Calculated properties

PBEsol+DMFT run on orthorhombic Ni3Sb2 (Ibam), (001) biaxial strain, ε = -1% finished: largest long-lived d-shell local moment in the paramagnetic state = 0.044 μB, largest instantaneous d-shell magnetic moment = 0.975 μB, mass enhancement factor = 1.286
PBEsol+DMFT run on rhombohedral CsTcBr6 (R-3m), lattice parameters set to CsTcCl6 values finished: largest long-lived d-shell local moment in the paramagnetic state = 1.745 μB, largest instantaneous d-shell magnetic moment = 2.375 μB, mass enhancement factor = 2.413
PBEsol+DMFT run on NbWGe2Si2 (C2/m), at 2.5 GPa finished: largest long-lived d-shell local moment in the paramagnetic state = 0.077 μB, largest instantaneous d-shell magnetic moment = 1.718 μB, mass enhancement factor = 1.044
PBEsol+DMFT run on monoclinic LaRuPbSi (P2_1/m), ε_[010] = -1%, uniaxial finished: largest long-lived d-shell local moment in the paramagnetic state = 0.056 μB, largest instantaneous d-shell magnetic moment = 1.450 μB, mass enhancement factor = 1.056
PBEsol+DMFT run on Fe2Ni3Ge (P-3m1), at 4.5 GPa finished: largest long-lived d-shell local moment in the paramagnetic state = 2.317 μB, largest instantaneous d-shell magnetic moment = 2.615 μB
PBEsol+DMFT run on tetragonal Pt4NiCu3 (P4/mmm), ε_[100] = -1.5%, uniaxial finished: largest long-lived d-shell local moment in the paramagnetic state = 0.418 μB, largest instantaneous d-shell magnetic moment = 1.078 μB, mass enhancement factor = 1.321
PBEsol+DMFT run on cubic iron monoaluminide (FeAl) (Pm-3m) finished: largest long-lived d-shell local moment in the paramagnetic state = 0.570 μB, largest instantaneous d-shell magnetic moment = 1.726 μB, mass enhancement factor = 1.700
PBEsol+DMFT run on rhombohedral NaRhCl6 (R-3) finished: largest long-lived d-shell local moment in the paramagnetic state = 0.317 μB, largest instantaneous d-shell magnetic moment = 1.390 μB, mass enhancement factor = 1.129